Computed values

1. a rearranged form of bare monoclinic HfO2(001), after replacing 0.9 O per nm² by 2 F each, 1.05 nm² cell: r2SCAN+rVV10 (remark: a rebuilt layer, which a real surface needn't reach) change in the vacuum level from the unmodified surface, with potentials aligned deep in the slab -0.08 eV
2. Si$_{0.5}$Ge$_{0.5}$(100)-(2×1), with one Cl on each dimer atom, after replacing 6.5 Cl per nm² by F, 1.23 nm² surface cell: HSE06//r2SCAN+rVV10 (remark: a rebuilt layer, which a real surface needn't reach; one random arrangement of the alloy; r2SCAN+rVV10 missed its lab check on level shifts) change in the vacuum level from the unmodified surface, with potentials aligned deep in the slab -0.54 eV
3. initially bare anatase TiO2(101), after replacing 3.4 O per nm² by S, 1.16 nm² cell: r2SCAN+rVV10 change in the vacuum level from the unmodified surface, with potentials aligned deep in the slab 0.61 eV
4. initially bare α-MoO3(010), after adsorbing 5.4 HF per nm², 1.29 nm² cell: HSE06//r2SCAN+rVV10 (remark: a rebuilt layer, which a real surface needn't reach; the slab may be too thin) change in the vacuum level from the unmodified surface, with potentials aligned deep in the slab -0.82 eV